DFT results

hafnium tantalum nitride (Hf3Ta2N3) (I4/mmm)
functional: DFT (PBE)
volume: 14 Å³/atom

actinium platinum germanide (Ac3Pt4Ge4) (C2/m)
functional: r2SCAN meta-GGA
volume: 23 Å³/atom

sodium molybdenum selenide (NaMoSe2) (P-1)
functional: HSEsol
volume: 19 Å³/atom

lutetium tungsten boride (LuW5B4) (Pmmm), spin-paired calculation
functional: r2SCAN meta-GGA
volume: 12 Å³/atom